First-principles data

| Compound | System | Method | Remark | Removal energy (at the easiest site found, with any ligands taken from the surface) [eV] |
|---|---|---|---|---|
| Si(111):H, one H on each top Si atom, after substituting Br for 5.2 H per nm² | removal of one surface atom as SiBr(g), 1.15 nm² cell | RPBE//r2SCAN+rVV10 | not checked against measurements; an upper bound | 4.88 |